First-principles data

Compound; Space group; Case; Functional; Result
Ni1 Sc2 Zn1; P4/mmm, No. 123; -; HSE06; B0 93 GPa
Zn2Mg2SeTe3; R3m; -1% uniaxial strain along [11-20]; HSE06; average lateral strain 0.294 %
zinc blende indium(III) phosphide; F-43m, No. 216; (110) plane strained biaxially by -2.25%, remaining dimensions unchanged; LDA; "energy relative to the unstrained structure 13.64 meV/atom; ⟨σ∥⟩ (tension positive) -4.068 GPa"
Ca2 I1 O6 Tl1; R3, No. 146; -; MS-PBEl; formation enthalpy -1.54 eV per atom
WVPd4; P4/mmm; -; PBEsol; "ρ 12.74 g/cm^3; mean nearest-neighbor separation 2.679 angstrom; cell length a 2.725 angstrom; lattice constant c 11.59 angstrom; average nearest-neighbor distance at the 12-coordinate V site 2.664 angstrom"
Ti2Co2Cu; Immm; -; PBEsol; volume 12.9 Å3/atom
Zn2HgSeTe2; Cm; -; Stillinger-Weber (force field); lowest zone-centre optic mode frequency (negative when imaginary) 57.80 cm^-1
C1 Gd3; Immm, No. 71; -; r2SCAN; "near-Fermi-level density of states (DOS, window half-width ≈ 0.2 eV) 0.760 states/eV per atom; avg. Fermi velocity vF 3.279 10⁵ m/s; spin polarization near the Fermi level 19.33 %; arithmetic mean of the Voigt and Reuss shear moduli 16.04 GPa; E_VRH 43.67 GPa; largest single-site spin moment (m_max) 7.268 μ_B"
Cd1 O4 Zn3; R-3m, No. 166; -; r2SCAN; "ρ 7.305 g/cm^3; mean nearest-neighbor separation 2.172 angstrom; cell length a 3.094 angstrom; lattice constant c 30.65 angstrom; average nearest-neighbor distance at the 6-coordinate Cd site 2.330 angstrom"
HfSSe; P3m1; -; rVV10; volume 24.2 Å3/atom
Al3 Ru3 W2; P-6m2, No. 187; -; PET-OMat-S (machine-learned potential); "arithmetic mean of the Voigt and Reuss shear moduli 61.39 GPa; E_VRH 168.5 GPa; elastic tensor component C11 313.8 GPa; elastic tensor component C12 146.7 GPa; elastic tensor component C13 175.1 GPa; elastic tensor component C33 371.2 GPa"
In1 Mg1 Sc2; Fm-3m, No. 225; -; HSE06; "near-Fermi-level density of states (DOS, window half-width ≈ 0.2 eV) 0.526 states/eV per atom; avg. Fermi velocity vF 4.159 10⁵ m/s"